Calculated properties

- half-Heusler LiMgBi (space group F-43m): r2SCAN meta-GGA crystal density 5.13 g/cm3, energy above the convex hull of competing phases -80 meV per atom, cohesive energy Ec 2.40 eV atom⁻¹
- AsBeLi (space group P4/nmm): r2SCAN, harmonic edge wavenumber ratio ν_high/ν_low for the first gap in the r2SCAN lattice vibration spectrum (1 in the absence of a gap) 1, r²SCAN maximum phonon frequency ω_max 571 1/cm, r2SCAN-calculated lowest optical vibrational frequency at Γ (minus sign for imaginary modes) 123 1/cm
- L10 CoPt (space group P4/mmm): r2SCAN meta-GGA crystal density 15.80 g/cm3, energy above the convex hull of competing phases 3 meV per atom, cohesive energy Ec 5.31 eV atom⁻¹, total density of states (TDOS) at EF 0.70 per eV per atom; vs experiment: CoPt (phase not stated): density = 15.7 g/cm³ (X-ray density)
- AlNTi3 (space group Pm-3m): r2SCAN meta-GGA crystal density 4.41 g/cm3, energy above the convex hull of competing phases 55 meV per atom, cohesive energy Ec 5.52 eV atom⁻¹, total density of states (TDOS) at EF 0.78 per eV per atom